Computed values

Sc4PtAu2Ga [R-3m] was studied in LDA (remark: doubtful: it includes the strain energy of another functional's geometry), where its formation enthalpy equals -0.9 eV per atom.

Within r2SCAN, MgZnMo2O8 (magnesium zinc molybdenum oxide) [#3] (applied [010]–[001] shear of +1.5%) is found to have a mean NN distance of 1.855 Å, a shortest Mo nearest-neighbour distance of 1.776 Å and a longest Mo–X distance (X = first-shell neighbor) of 1.899 Å.

Ir8Ag intermetallic [#139] was studied in PBEsol, where its formation enthalpy equals 0.4 eV per atom.

Within PBEsol, In5NSb4 [#65] is found to have a computed bandgap energy of 0.0 eV.

Ga3Al3N4P2 [#156] (uniaxially strained by -3% along [11-20]) was studied in HSE06, where its computed bandgap energy equals 0.0 eV.

Ba3V2O8 [R-3m] (-2% biaxial strain in the (0001) plane) was studied in r2SCAN, where its orientationally averaged effective hole mass (harmonic average) equals 2.250 m_e, its strain energy equals 5.875 meV per atom and its half-trace of the in-plane stress tensor (compression negative) equals -2.772 GPa.

gray Se (uniaxially strained by +4.5% along [11-20]) was studied in r2SCAN+D3(BJ), where its electron effective mass equals 0.24 m_e.

ScBi3Al2O9 (scandium bismuth aluminum oxide) [#12] was studied in HISS, where its computed direct band gap equals 3.261 eV.

CaTiIrAl intermetallic [#216] was studied in PBEsol (remark: without LO-TO splitting), where its highest phonon wavenumber at q = 0 (without LO–TO splitting) equals 326 cm⁻¹.

GeSb2Te4 [#119] was studied in PBE0-1/3 (remark: doubtful), where its computed bandgap energy equals 1.1 eV.

C14H8N2Se3 [Pca21] (at 4 GPa) was studied in rVV10, where its computed bandgap energy equals 1.1 eV.

YNbSe4 [I41/a] was studied in evGW0@r2SCAN, where its computed direct band gap equals 1.380 eV.